First-principles data

With SevenNet-0 (machine-learned potential), we obtain for IrNi2Pt4RuSi8 [Cm] an E_form of -0.7 eV/atom.
With rVV10, we obtain for C2SiW [P3m1] (remark: doubtful: it includes the strain energy of another functional's geometry) an E_form of 0.2 eV/atom.